Calculated properties

Sr12LaLu23O48 (space group Cm) was studied in r²SCAN, where its formation energy from the elements equals -3.59 eV atom⁻¹. In experiments on Ta3Si (P42/n), the formation enthalpy is -36.9 kcal/mol (298 K). Ta3Si (space group P42/n) was studied in r²SCAN, where its formation energy from the elements equals -0.48 eV atom⁻¹.